Simulation summary

When the reaction Ru(CH2CHCHCH2)(PhEt)(g) + 12 O2(g) → Ru(s) + 12 CO2(g) + 8 H2(g) (PhEt: ethylbenzene) is calculated with RPBE//rev-vdW-DF2 (remark: this method missed its lab check, putting depositions too far uphill), the reaction energy from total electronic energies is -47.05 eV, the Gibbs reaction energy at 200 °C, all gases at 1 bar each is -51.88 eV, the Gibbs reaction energy at 300 °C, all gases at 1 bar each is -52.66 eV and the Gibbs reaction energy at 400 °C, all gases at 1 bar each is -53.46 eV.
When the reaction Mo(C6H6)(CO)3(g) + O3(g) → Mo(s) + C6H6(g) + 3 CO2(g) is calculated with RPBE//rev-vdW-DF2 (remark: this method missed its lab check, putting depositions too far uphill), the reaction energy from total electronic energies is -8.78 eV, the Gibbs reaction energy at 200 °C, all gases at 1 bar each is -9.85 eV, the Gibbs reaction energy at 300 °C, all gases at 1 bar each is -10.08 eV and the Gibbs reaction energy at 400 °C, all gases at 1 bar each is -10.31 eV.
We ran optB88-vdW//rev-vdW-DF2 on the reaction Ti(N(CH3)2)3Cp(g) + 13/2 [AlH(CH3)2]2(g) → Al3Ti(s) + Al(CH3)2Cp(g) + 9 Al(CH3)3(g) + 3 HCN(g) + 19/2 H2(g) (remark: this method missed its lab check, putting depositions too far uphill) and found that its reaction energy from total electronic energies is 11.15 eV, its Gibbs reaction energy at 200 °C, all gases at 1 bar each is -0.85 eV, its Gibbs reaction energy at 300 °C, all gases at 1 bar each is -3.03 eV and its Gibbs reaction energy at 400 °C, all gases at 1 bar each is -5.21 eV.
We ran RPBE//rev-vdW-DF2 on the reaction 2 Ni(acac)2(g) + 8 Al(CH3)2Cl(g) → Ni2Al3(s) + 4 Al(acac)Cl2(g) + Al(CH3)3(g) + 13 CH3(g) (acac: acetylacetonate) (remark: this method missed its lab check, putting depositions too far uphill) and found that its reaction energy from total electronic energies is 11.20 eV, its Gibbs reaction energy at 200 °C, all gases at 1 bar each is 5.65 eV, its Gibbs reaction energy at 300 °C, all gases at 1 bar each is 4.71 eV and its Gibbs reaction energy at 400 °C, all gases at 1 bar each is 3.79 eV.